First-principles data

pre-reactive complex in the gas-phase reaction of InF$_3$ with CH$_3$CH(CH$_3$)OH forming In(CH$_3$CH(CH$_3$)O)F$_2$ and HF, singlet | ωB97X-D3(BJ) | separation of the hydrogen and fluorine atoms between which the reaction forms a bond: 2.72 Å | MBO of the H–F bond that forms in the reaction: 0.00
product-side complex in the gas-phase protolytic ligand exchange Pt(CH$_3$O)F$_5$ + CH$_3$OH → Pt(CH$_3$O)$_2$F$_4$ + HF, triplet | ωB97X-D3(BJ) | separation of the hydrogen and fluorine atoms between which the reaction forms a bond: 0.96 Å | MBO of the H–F bond that forms in the reaction: 0.87